Crystal & Symmetry & Case & Functional & Remark & Result \\
\hline
CaAg2SiSSe3 & Cm & - & DFT (PBEsol) & - & electron effective mass 0.17 electron masses \\
Ga6Se5S & P3m1 & at 3 GPa & HSE06+D3(BJ) & - & calculated band gap 1.48 eV \\
Zn-Cu-Al compound Zn2CuAl3 & P-3m1 & - & DFT (r2SCAN) & - & lowest optical phonon at the zone centre (negative if imaginary) 65.80 cm⁻¹ \\
scandium indium sulfide ScInS2 & P63/mmc & - & DFT (PBEsol) & - & shear modulus (Hill average) 33.39 GPa; Young's modulus (Hill average) 83.14 GPa; elastic constant C11 96.17 GPa; elastic constant C12 29.16 GPa; elastic constant C13 30.59 GPa \\
rock-salt calcia & - & +1.6% uniaxial strain along [110], other dimensions held & rigid-ion Morse (force field) & - & energy relative to the unstrained cell 2.126 meV/atom; uniaxial stress, positive in tension 3.073 GPa \\
tetrataenite (FeNi) & - & - & DFT (LDA) & - & lowest optical phonon at the zone centre (negative if imaginary) 215.1 cm⁻¹ \\
Ba-Ag-Mg compound Ba2AgMg & Amm2 & - & MS-PBEl & - & density of states within about 0.2 eV of the Fermi level 0.789 states/eV per atom; mean Fermi velocity 3.466 10⁵ m/s \\
L12 Pt3Fe & - & +1.6% biaxial strain in the (001) plane & r2SCAN+rVV10 & not the ground state & calculated band gap 0.00 eV \\
Ti4TaWAl6 & C2/m & - & HSE12s+SOC & - & volume 15.8 Å³ per atom \\
PbSnZrBa3O9 & P3m1 & - & MACE-MPA-0 (machine-learned potential) & - & volume 15.5 Å³ per atom \\
ZnTe & P63mc & at 2 GPa & Stillinger-Weber (force field) & - & lowest optical phonon at the zone centre (negative if imaginary) 28.35 cm⁻¹ \\
Cs2PdH4 & P42/mnm & - & SOGGA & doubtful: it includes the strain energy of another functional's geometry & formation energy -0.29 eV per atom \\
Te4As3PI4 & P3m1 & - & rVV10 & - & elastic constant C33 36.04 GPa; elastic constant C44 13.85 GPa; highest zone-centre vibration of the computed cell 239.3 cm⁻¹; energy of mixing from TeAsI and TePI in the P3m1 structure -1.248 meV/atom; Poisson's ratio (Hill average) 0.264 \\
HgGe2ZnTe4 & C2/m & - & PET-OMat-S (machine-learned potential) & - & shear modulus (Hill average) 12.65 GPa; Young's modulus (Hill average) 33.24 GPa; Poisson's ratio (Hill average) 0.313; longitudinal speed of sound in a polycrystal 2.569 km/s; transverse speed of sound in a polycrystal 1.339 km/s; elastic Debye temperature 148.5 K \\
Ba2KSbO & P4/mmm & - & DFT (LDA) & - & formation energy -1.69 eV per atom \\
NbS2F2 & P-1 & at 2 GPa & r2SCAN+D3(BJ) & without LO-TO splitting & highest zone-center phonon 599 cm⁻¹ \\